compound, space group, functional, remark, result, lab value
Cu8As, I4/mmm, r²SCAN, -, C_abs/V of a small sphere in water (400–700 nm) 20 μm²/μm³; C_abs/V of a small sphere in water (700–1350 nm) 2.5 μm²/μm³, -
Al2CuIrNi2Ti2, P-4m2, r²SCAN, -, volume per atom 13.2 A^3/atom, -
hcp gadolinium metal, -, r²SCAN, -, DOS at EF 0.55 per eV per atom, -
GaDy4SbS9, Aea2, HSE06, 4f levels left out, calculated Eg 3.14 eV, band gap = 2.58 eV (orthorhombic)
Ir7Mn, Fm-3m, r²SCAN, -, "CIELAB lightness 87; CIELAB a* (+ red, − green) 2; CIELAB b* 1; CIELAB chroma 2", -
InCd2Ba6, Fmmm, r²SCAN, -, volume per atom 47.7 A^3/atom, -
Sn3InBa4, Pmm2, r²SCAN, -, elastic tensor component C11 57.3 GPa; elastic tensor component C12 18.5 GPa; elastic tensor component C13 13.4 GPa; elastic tensor component C22 53.3 GPa; elastic tensor component C23 17.2 GPa; elastic tensor component C33 51.1 GPa, -
C11H14BrKN4O2Pt, C2/m, r2SCAN+rVV10 shifted to the HSE06 gap, -, long-wavelength refractive index 1.77; ε∞ 3.14; RI at 589 nm 1.82; long-wavelength Δn 0.228; birefringence Δn at 589 nm 0.256; Abbe coefficient 24, -
ScPoAt, Pmmn, r2SCAN+rVV10, -, ⟨V_Bader⟩(Sc) 12.3 Å3; ⟨V_Bader⟩(Po) 45.4 Å3; ⟨V_Bader⟩(At) 50.5 Å3, -
Zn2Ag3Y, P63/mmc, r²SCAN, -, incompressibility 83 GPa, -
Bi2BaNa2Rb2, R-3m, r2SCAN+rVV10, -, minimum sodium–bismuth bond distance d_min 3.24 Å; minimum sodium–barium bond distance d_min 3.63 Å; shortest Rb–Rb bond length 3.79 Å, -
InNi2GeO6, P1, r2SCAN+U, -, volume per atom 10.2 A^3/atom, -